Computed values

* Co [Fm$\bar{3}$m]: r²SCAN net magnetic moment μ 1.84 μB per atom; vs expt.: saturation moment per atom = 1.75 μB (fcc, 0 K)
* VNbS4, sheet: GGA-PBEsol net magnetic moment μ 0.15 μB per atom